{"compound": "cobalt", "space_group": "P6_3/mmc", "system": "(0001) cleavage through a layer of substitutional Nb on Co sites, 4.78 Nb per nm² or 1 per 4 primitive cells of the plane, neutral cell, cut between atomic planes 1.98 Å apart", "method": "RPBE on rescaled PBEsol geometries", "remark": "the same calculation in PBEsol missed its lab check", "change in relaxed cleavage energy per niobium atom (energy of segregation from the crystal to the cleaved surface, negative means embrittlement) [eV]": -0.08, "relative change in relaxed work of separation with respect to the pure crystal [%]": -1.6}